Computed values

a Ba2Pt3(110) slab (Cmce, orthorhombic) (4.9 Å slab) was studied in PET-OMAD-S (machine-learned potential), where its surface energy σ equals 0.96 J/m^2.

a Cd4S3Te(010) slab (Cm, monoclinic) (8.5 Å slab) was studied in r2SCAN+rVV10, where its surface energy σ equals 0.42 J/m^2.

a BaAg4Sb2(100) slab (P42/mnm, tetragonal) (4.2 Å slab) was studied in MACE-MPA-0 (machine-learned potential), where its surface energy σ equals 0.57 J/m^2.

Within PBEsol, an Ir7Rh2(11-20) slab (P-31m, trigonal) (4.7 Å slab) is found to have a surface energy σ of 3.17 J/m^2.

a SrRu2SiP(100) slab (I4mm, tetragonal) (4.1 Å slab) was studied in optB86b-vdW (remark: doubtful: it includes the strain energy of another functional's geometry), where its surface energy σ equals 1.93 J/m^2.

Within r2SCAN+SOC, a Cu3In(100) slab (I4/mmm, tetragonal) (7.6 Å slab) (remark: doubtful: it includes the strain energy of another functional's geometry) is found to have a surface energy σ of 1.28 J/m^2.

a Hf2Ni2Sn(101) slab (P42/mnm, tetragonal) (9.7 Å slab) was studied in HSE06 (remark: doubtful: it includes the strain energy of another functional's geometry), where its surface energy σ equals 1.80 J/m^2.

The (110) surface of Pt2AgB (P21/m) (12.5 Å film) was studied in r2SCAN, where its surface energy σ equals 1.44 J/m^2.